According to DFT-r2SCAN, hexagonal Hf4InC2Se [P-6m2] has a reflectance (450 nm) of 43 %, a reflectance (550 nm) of 47 %, a reflectance (633 nm) of 47 % and a reflectance (650 nm) of 48 %. At the r2SCAN+rVV10 level, NbS2 [R-3m] shows a reflectance (450 nm) of 18 %, a reflectance (550 nm) of 31 %, a reflectance (633 nm) of 45 % and a reflectance (650 nm) of 46 %. At the r2SCAN+rVV10 level, monoclinic C10H10N12O2Zn [P2_1/c] shows a field gradient Vzz (Zn) of 1.68 ×10²¹ V/m², a field gradient's asymmetry (Zn) of 0.27, a quadrupole coupling size (Zn) of 4.95 MHz, a highest NQR line (Zn) of 1.46 MHz, a field gradient Vzz (O) of -12.3 ×10²¹ V/m² and a field gradient's asymmetry (O) of 0.75. At the DFT-r2SCAN level, hexagonal HfAuZn [P6_3/mmc] shows a resistivity times mean free path along worst axis of 19.9 ×10⁻¹⁶ Ω m². According to DFT-r2SCAN, cubic V6FeRu [Pm-3] has an elastic constant (C11) of 375 GPa, an elastic constant (C12) of 123 GPa and an elastic constant (C44) of 66.0 GPa. At the r2SCAN+rVV10 level, C13H16FNO [P21] shows a distance to the next valence band of 0.00 eV. According to DFT-r2SCAN, tetragonal Ca3MgIn2 [P4/mmm] has a nearest neighbours (Ca–In) of 3.30 Å and a nearest neighbours (Ca–Mg) of 3.43 Å. At the r2SCAN+rVV10 level, monoclinic Pb5SnS6 [C2/m] shows a mean electron mass of 0.17 electron masses. At the DFT-HSE06 level, orthorhombic C9H19AlN2 [Pmmn] shows a computed band gap of 3.25 eV. At the DFT-r2SCAN level, RhCu4Au3 [I4/mmm] shows a bulk modulus of 170 GPa. According to DFT-r2SCAN, Ca2Pt4AgSn3 [P-4m2] has a mean Bader basin volume (Ca) of 14.4 Å³, a mean Bader basin volume (Pt) of 26.1 Å³, a mean Bader basin volume (Ag) of 19.2 Å³ and a mean Bader basin volume (Sn) of 20.9 Å³. According to DFT-r2SCAN, tetragonal Ba2ScPd4Sb3 [P-4m2] has a resistivity times mean free path along worst axis of 45.9 ×10⁻¹⁶ Ω m².